Simulation summary

The reaction Al(CH3)3(g) → Al(CH3)2* + CH3* (dissociative adsorption) at two bonded surface atoms (bare Si and bare Si) on otherwise H-covered Si(110) (1.25 nm² cell) was studied in r²SCAN+rVV10, where its product-state bond length of the newly formed Al–Si bond equals 2.48 angstrom and its product-state bond length of the newly formed C–Si bond equals 1.89 angstrom.